Simulation summary

Calculations on NbMoGa6 (P4/mmm) (on the lattice of NbMoAl6) with MACE-MPA-0 (machine-learned potential) yield an elastic modulus C44 of 84.98 GPa, a polycrystalline Poisson's ratio ν (Hill average) of 0.294, a longitudinal acoustic velocity (polycrystalline average) of 5.671 km s⁻¹, a transverse elastic wave velocity in the polycrystal of 3.064 km s⁻¹ and a θD from elastic constants of 412.8 K. With SevenNet-0 (machine-learned potential), we obtain for IrPd2AgO6 (R3) an elastic modulus C44 of 18.75 GPa, a polycrystalline Poisson's ratio ν (Hill average) of 0.415, a longitudinal acoustic velocity (polycrystalline average) of 4.355 km s⁻¹, a transverse elastic wave velocity in the polycrystal of 1.657 km s⁻¹ and a θD from elastic constants of 243.9 K. With SevenNet-l3i5 (machine-learned potential), we obtain for AgMnTe2 (R3m) (remark: not the ground state) an elastic modulus C44 of 11.24 GPa, a polycrystalline Poisson's ratio ν (Hill average) of 0.384, a longitudinal acoustic velocity (polycrystalline average) of 3.204 km s⁻¹, a transverse elastic wave velocity in the polycrystal of 1.389 km s⁻¹ and a θD from elastic constants of 154.6 K. Calculations on Ti2Fe2In (P4/mbm) with PET-OMat-S (machine-learned potential) yield an elastic modulus C44 of 60.58 GPa, a polycrystalline Poisson's ratio ν (Hill average) of 0.319, a longitudinal acoustic velocity (polycrystalline average) of 5.254 km s⁻¹, a transverse elastic wave velocity in the polycrystal of 2.711 km s⁻¹ and a θD from elastic constants of 363.3 K. Calculations on Ru2PtCu4Al3 (P3m1) with MACE-MPA-0 (machine-learned potential) yield an elastic modulus C44 of 23.32 GPa, a polycrystalline Poisson's ratio ν (Hill average) of 0.392, a longitudinal acoustic velocity (polycrystalline average) of 4.734 km s⁻¹, a transverse elastic wave velocity in the polycrystal of 1.998 km s⁻¹ and a θD from elastic constants of 271.9 K. With EAM (force field), we obtain for TiW8 (I4/mmm) an elastic modulus C44 of 149.6 GPa, a polycrystalline Poisson's ratio ν (Hill average) of 0.280, a longitudinal acoustic velocity (polycrystalline average) of 5.144 km s⁻¹, a transverse elastic wave velocity in the polycrystal of 2.842 km s⁻¹ and a θD from elastic constants of 374.1 K. Calculations on Au3Mg (I4/mmm) with SevenNet-0 (machine-learned potential) yield an elastic modulus C44 of 9.73 GPa, a polycrystalline Poisson's ratio ν (Hill average) of 0.461, a longitudinal acoustic velocity (polycrystalline average) of 2.909 km s⁻¹, a transverse elastic wave velocity in the polycrystal of 0.783 km s⁻¹ and a θD from elastic constants of 101.7 K. With MACE-MPA-0 (machine-learned potential), we obtain for CoAu2SnIn (P3m1) an elastic modulus C44 of 26.53 GPa, a polycrystalline Poisson's ratio ν (Hill average) of 0.358, a longitudinal acoustic velocity (polycrystalline average) of 3.152 km s⁻¹, a transverse elastic wave velocity in the polycrystal of 1.484 km s⁻¹ and a θD from elastic constants of 183.4 K. With MACE-MPA-0 (machine-learned potential), we obtain for MgMn2SiO6 (R3) (remark: not the ground state) an elastic modulus C44 of 61.34 GPa, a polycrystalline Poisson's ratio ν (Hill average) of 0.298, a longitudinal acoustic velocity (polycrystalline average) of 7.805 km s⁻¹, a transverse elastic wave velocity in the polycrystal of 4.189 km s⁻¹ and a θD from elastic constants of 646.4 K. Calculations on Zr2IrRu3 (R-3m) with PET-OMat-S (machine-learned potential) yield an elastic modulus C44 of 75.66 GPa, a polycrystalline Poisson's ratio ν (Hill average) of 0.348, a longitudinal acoustic velocity (polycrystalline average) of 5.360 km s⁻¹, a transverse elastic wave velocity in the polycrystal of 2.586 km s⁻¹ and a θD from elastic constants of 338.7 K. With MACE-MPA-0 (machine-learned potential), we obtain for Nb2Cr3Mo4 (P-3m1) an elastic modulus C44 of 126.4 GPa, a polycrystalline Poisson's ratio ν (Hill average) of 0.356, a longitudinal acoustic velocity (polycrystalline average) of 6.679 km s⁻¹, a transverse elastic wave velocity in the polycrystal of 3.156 km s⁻¹ and a θD from elastic constants of 428.7 K. With PET-OMat-S (machine-learned potential), we obtain for Y3Os2Au (P4/mmm) an elastic modulus C44 of 40.12 GPa, a polycrystalline Poisson's ratio ν (Hill average) of 0.323, a longitudinal acoustic velocity (polycrystalline average) of 3.734 km s⁻¹, a transverse elastic wave velocity in the polycrystal of 1.909 km s⁻¹ and a θD from elastic constants of 230.7 K. Calculations on Pt7Ni (Fm-3m) with DFT (PBEsol) yield an elastic modulus C44 of 102.4 GPa, a largest local magnetic moment (spin contribution) of 0.904 Bohr magnetons, a polycrystalline Poisson's ratio ν (Hill average) of 0.360, a longitudinal acoustic velocity (polycrystalline average) of 4.401 km s⁻¹, a transverse elastic wave velocity in the polycrystal of 2.059 km s⁻¹ and a θD from elastic constants of 282.7 K. With PET-OMAD-S+D3(BJ) (machine-learned potential), we obtain for BiGaTeO6 (P312) an elastic modulus C44 of 71.34 GPa, a polycrystalline Poisson's ratio ν (Hill average) of 0.309, a longitudinal acoustic velocity (polycrystalline average) of 5.600 km s⁻¹, a transverse elastic wave velocity in the polycrystal of 2.943 km s⁻¹ and a θD from elastic constants of 417.9 K. Calculations on In6GaN7 (R3) with SevenNet-l3i5+D3(BJ) (machine-learned potential) yield an elastic modulus C44 of 43.83 GPa, a polycrystalline Poisson's ratio ν (Hill average) of 0.334, an empirically estimated Vickers hardness of 7.698 GPa, a longitudinal acoustic velocity (polycrystalline average) of 5.520 km s⁻¹, a transverse elastic wave velocity in the polycrystal of 2.756 km s⁻¹ and a θD from elastic constants of 372.1 K. With MACE-MPA-0 (machine-learned potential), we obtain for PbSbAsO6 (P312) (on the lattice of BaSbAsO6) an elastic modulus C44 of 21.14 GPa, a polycrystalline Poisson's ratio ν (Hill average) of 0.277, a longitudinal acoustic velocity (polycrystalline average) of 4.464 km s⁻¹, a transverse elastic wave velocity in the polycrystal of 2.480 km s⁻¹ and a θD from elastic constants of 331.8 K.